Calculated properties

r2SCAN+rVV10 predicts that the reaction NMe2* + H* → HNMe2 (ligand's removal by adsorbed hydrogen; following HNMe2 → NMe2* + H*) on bare Pt(111) facet (1.07 nm² cell) (remark: its electronic state is in doubt) has a QTAIM (Bader) charge of the reacting N atom at the transition state of -0.93 e and a QTAIM (Bader) charge of the reacting H atom at the transition state of 0.13 e.